First-principles data

Crystal, Symmetry, System, Functional, Volume [Å³ per atom]
HfRhGe, "P-62m, No. 189", under 8 GPa, DFT (PBEsol), 15.4
SnOS, "P2_13, No. 198", -, WC, 15.7